When a neutral S vacancy (site 4 of 8) in TaWMo2S8 (space group Pm) (24-atom cell, from the pure elements) is calculated with PET-OMAD-S (machine-learned potential) (remark: doubtful: it includes the strain energy of another functional's geometry), the defect formation energy is 3.39 eV. When a neutral oxygen vacancy (next to 2 Fe) in Sr3Fe2GaO9 (space group P-3m1, trigonal) (45-atom cell, from the pure elements) is calculated with r2SCAN+rVV10, the defect formation energy is 1.02 eV. When a neutral manganese-on-arsenic antisite (next to 6 Ti) in MnTi3C2As2 (space group P3m1, trigonal) (32-atom cell, from the pure elements) is calculated with HSE06 hybrid DFT (remark: doubtful: it includes the strain energy of another functional's geometry), the defect formation energy is 2.87 eV. When a neutral arsenic vacancy (site 2 of 3) in In3Ga4As7 (space group R3, rhombohedral) (28-atom cell, from the pure elements) is calculated with r2SCAN meta-GGA, the defect formation energy is 3.88 eV.